First-principles data

According to r²SCAN with HSE06 band edges, a vacancy on the N sublattice in Al$_{17}$O$_{21}$N$_{3}$ [P1, #1] (site 1a at 0.86 0.09 0.84, in the growth that favours it most) (remark: further charges may be stable) has a formation energy with Fermi level in mid gap of 0.88 eV.

According to r²SCAN with HSE06 band edges, interstitial H in karrooite (MgTi$_{2}$O$_{5}$) [Cmcm, #63] (remark: further charges may be stable) has an emission width at 300 K (hole capture at charge 0) of 0.64 eV.

According to DFT-r2SCAN, the Cu$_{3}$Sn (111) surface [Pm-3m, #221] (outermost layer Cu$_{3}$Sn, subsurface Cu$_{3}$Sn) has an outer atoms move out from slab middle (Cu) of -0.10 Å and an outer atoms move out from slab middle (Sn) of 0.30 Å.

At the r²SCAN+rVV10 level, the (100) surface of Al4SbAs3 [P-43m] (ending in half a plane of Al over SbAs, from the bulk band edges) shows an ionization potential of 5.31 eV.

According to DFT-r2SCAN, the LaPt$_{2}$In (0001) surface [P6$_{3}$/mmc, #194] (outermost layer half a plane of In, subsurface Pt) has a tensile surface stress averaged over directions of 0.4 N/m.

At the DFT-r2SCAN level, the Ta–Y complex (Ta$_{Hf}$–Y$_{Hf}$) in ferroelectric orthorhombic HfO$_{2}$ (remark: some electrons of Ta_Hf–Y_Hf(-3) may be the host's own) shows a transition level above valence band (-1/-3) of 4.50 eV.

According to r²SCAN+rVV10 with HSE06 band edges, a Se-on-As antisite in SrLaAsSe [R3m, #160] has a transition level above valence band (+1/0) of 1.35 eV and a transition level below conduction band (+1/0) of 0.02 eV.

At the r²SCAN with HSE06 band edges level, Zr on La's site in La3BeAlS7 [P63] shows a unpaired electrons (charge +1) of 0.00, a unpaired electrons (charge 0) of 1 and a unpaired electrons (charge -1) of 2.

At the DFT-r2SCAN level, the (11-21) surface of Mg2MoB6 [P6/mmm] (ending in 3 B over Mg2Mo) shows a surface energy of 2.19 J/m².

According to DFT-r2SCAN, the BaMg$_{2}$Ti$_{2}$O$_{7}$ (010) surface [Imm2, #44] (outermost layer TiO$_{2}$, subsurface BaO, from the bulk band edges) has an ionization potential of 6.41 eV.

At the r²SCAN+rVV10 with HSE06 band edges level, a vacancy on the Th sublattice in Ba$_{3}$ThSe$_{5}$S$_{2}$ [Imm2, #44] (in the growth that favours it most) (remark: further charges may be stable) shows a formation energy with Fermi level in mid gap of 3.40 eV.

At the r²SCAN+rVV10 level, KTl$_{2}$ReBr$_{8}$ [P2/m, #10] shows a site moments (Tl) of -0.05 μB and a site moments (Re) of 1.60 μB.

At the DD-RSH-CAM level, a F dopant on a Se site in GaSe [C2/m, #12] (site 4i at 0.34 0 0.94) (remark: further charges may be stable) shows a transition level above valence band (+1/-1) of 1.57 eV and a transition level below conduction band (+1/-1) of 0.95 eV.

According to r²SCAN+rVV10, TaWS$_{4}$ [Pm, #6] has a volume of 18.7 Å³ per atom.

According to RPA+ on HSE06's orbitals, interstitial Pd (Pd$_{i}$) diffusion in AlN (wurtzite, net charge 0) (remark: this method missed its lab check) has a migration barrier (within the (0 0 1) plane) of 1.18 eV.

At the DFT-r2SCAN level, the (0001) surface of Ba5Nb4O15 [P-3m1] (ending in Ba over 3 O, from the bulk band edges) shows an ionization potential of 5.18 eV.

At the DFT-r2SCAN level, the Al–B complex (Al$_{Si}$–B$_{C}$) in 3C-SiC shows a lowest energy found relative to the nearest pair (charge -2, 3.61 Å apart) of -0.71 eV.

According to r²SCAN+rVV10, Tl2InBr5 [I4mm] has a volume of 36.6 Å³ per atom.

At the DFT-r2SCAN level, the BaNi$_{4}$O$_{8}$ (0001) surface [R-3m, #166] (outermost layer half a plane of Ba, subsurface 4 O) shows an outer atoms move out from slab middle (Ba) of -0.32 Å.

At the DFT-r2SCAN level, the (110) surface of Ba2GdNbO6 [I4/m] (ending in O over 2 Ba, from the bulk band edges) shows an ionization potential of 4.04 eV.

At the DFT-HSE06 level, the perovskite SrTaO$_{2}$N (110) surface [I4/mcm, #140] (outermost layer Sr$_{2}$O$_{2}$, subsurface O, from the bulk band edges) shows an electron affinity of 0.66 eV.

According to DFT-r2SCAN, the FeAl$_{6}$ (001) surface [Cmcm, #63] (outermost layer Al, subsurface FeAl$_{2}$) has a work function of 4.37 eV.

According to DFT-r2SCAN, the (010) surface of Y2Ti3Si4 [P21/c] (ending in half a plane of Ti over Si) has a moment within spheres of topmost atoms (Ti) of 1.14 μB.

According to DFT-HSE06, the SbN$_{2}$F$_{5}$ (011) surface [Immm, #71] (outermost layer F, subsurface F and SbF, from the bulk band edges) has an ionization potential of 11.99 eV.